Simulation summary

| compound | symmetry | system | theory | result |
|---|---|---|---|---|
| SnS$_{2}$ (tin(IV) sulfide) | - | neutral vacant Sn site (Vac$_\text{Sn}$) in a sheet, 36-atom simulation cell | DFT (PBEsol) | thickness excluding van der Waals radii 3.980 Å; average outward displacement of the defect's nearest neighbors -0.300 Å; largest displacement of a host atom 0.784 Å |
| ordered Hf$_{0.5}$Zr$_{0.5}$Se$_{2}$ | - | neutral antisite Zr on the Hf sublattice (Zr$_\text{Hf}$) in a sheet, 36-atom simulation cell | DFT (PBEsol) | thickness excluding van der Waals radii 3.169 Å; average outward displacement of the defect's nearest neighbors 0.020 Å; largest displacement of a host atom 0.021 Å |
| ordered In$_{0.5}$Ga$_{0.5}$O | - | Cd at the In position (Cd$_\text{In}$) in a sheet, with 11.1% cadmium | DFT (PBE) | thickness excluding van der Waals radii 5.435 Å; average distance from the dopant site to its 3 nearest neighbors 2.122 Å; relative change in area per atom -0.064 % |
| Bi$_{3}$SbTe$_{6}$ | - | neutral antisite Sb on the Bi sublattice (Sb$_\text{Bi}$) (site 1 of 3) in a sheet, 20-atom simulation cell | DFT (PBE) | thickness excluding van der Waals radii 7.497 Å; average outward displacement of the defect's nearest neighbors -0.056 Å; largest displacement of a host atom 0.081 Å |
| BiIn2SbTe6 | - | neutral In-on-Te antisite (next to 2 Bi and 1 In) in a sheet, 20-atom cell | DFT (PBE) | thickness excluding van der Waals radii 8.270 Å; average outward displacement of the defect's nearest neighbors 0.068 Å; largest displacement of a host atom 0.535 Å |
| ordered GeS$_{0.5}$Se$_{0.5}$ | - | neutral antisite Ge on the Se sublattice (Ge$_\text{Se}$) in a sheet, 32-atom simulation cell | DFT (PBEsol) | thickness excluding van der Waals radii 2.997 Å; average outward displacement of the defect's nearest neighbors -0.107 Å; largest displacement of a host atom 0.206 Å |
| InGaSeTe | - | neutral antisite Se on the Te sublattice (Se$_\text{Te}$) in a sheet, 36-atom simulation cell | DFT (PBEsol) | thickness excluding van der Waals radii 5.245 Å; average outward displacement of the defect's nearest neighbors -0.029 Å; largest displacement of a host atom 0.045 Å |
| ZrV$_{2}$O$_{6}$H$_{2}$ | P$\bar{3}$m1 | freestanding sheet, 1-layer slab | PBE+D3(BJ) | thickness excluding van der Waals radii 6.573 Å; lattice parameter a 5.776 Å |
| ZrPI | - | Te substituting for I in a sheet, 6.25% Te | DFT (r2SCAN) | thickness excluding van der Waals radii 3.295 Å; average distance from the dopant site to its 3 nearest neighbors 2.971 Å; relative change in area per atom -0.560 % |
| GaSe | - | As substituting for Se in a sheet, 5.56% As | DFT (PBE) | thickness excluding van der Waals radii 4.851 Å; average distance from the dopant site to its 3 nearest neighbors 2.444 Å; relative change in area per atom 0.998 % |
| C (carbon) | - | substitutional P atom (P$_\text{C}$) in a sheet, with 1.39% phosphorus | DFT (r2SCAN) | thickness excluding van der Waals radii 1.334 Å; average distance from the dopant site to its 3 nearest neighbors 1.721 Å; relative change in area per atom 0.459 % |
| Rb2CaH4 | - | (001) film, about 15 Å thick, with Cl for the outermost H | DFT (PBEsol) | thickness excluding van der Waals radii 12.74 Å; distance from a substituted site to the nearest host atom in the film 2.738 Å |